Computed values

compound & symmetry & method & length of lattice vector a [Å] & b-axis lattice constant [Å] & lattice parameter c [Å] & calculated density [g/cm³] & average nearest-neighbor distance ⟨d$_{NN}$⟩ [Å] & mean bond length at the Sc site for 5-fold coordination [Å] \\
\hline
Mg3AlScO6 & Cm & PBEsol & 5.658 & 3.267 & 13.85 & 3.154 & 1.967 & 1.977 \\